Simulation summary

With EV93, we obtain for Ti8Cd2CuAg (Pmm2) a N(E) within ~0.4 eV of EF of 0.947 states/eV per atom.

Calculations on a 2D slab of Hf2ZrV2Se10 (C2/m) (layer count 2) with r2SCAN+D3(BJ) yield a vacuum work function of 5.89 eV.

Calculations on Hf2TaSe6 (R-3) with SCAN+rVV10 yield a cell volume per atom of 23.9 A^3/atom.

With r²SCAN, we obtain for a Zr atom occupying a Sc lattice site (Zr(Sc)) (next to 10 Al and 3 Cu) in Sc2PdCuAl4 (Amm2) (1 of 8 replaced) an a of 6.634 Å, a lattice constant b of 4.152 Å, a unit cell dimension c of 9.707 Å, a mean dopant–neighbour distance over the 13 closest atoms of 3.023 Å and a change in average atomic volume of -0.238 %.

With rMS-RPBEl, we obtain for IrPtPd4Ge8 (P-1) (remark: doubtful: it includes the strain energy of another functional's geometry) a formation energy per atom of -0.39 eV per atom.

With PET-MAD-S 1.6 (machine-learned potential), we obtain for Na5AuBr2Cl2 (C2/m) a transverse acoustic velocity vT in polycrystalline form of 1.902 km s⁻¹ and a Debye temperature from elastic wave velocities of 216.6 K.

Calculations on a neutral native Y interstitial (Y(i)) in ordered YTe0.5Se0.5 (P63/mmc) (32 atoms per supercell, pure elements as reference) with PET-OMAD-S (machine-learned potential) yield an energy of formation of 3.73 eV.

With PBEsol, we obtain for a thin (110)-oriented layer of Ca2Pd2In3 (approximately 8 Å thick, indexed in the ordered unit cell, with Ba on the outermost Ca sites) a vacuum work function of 2.35 eV.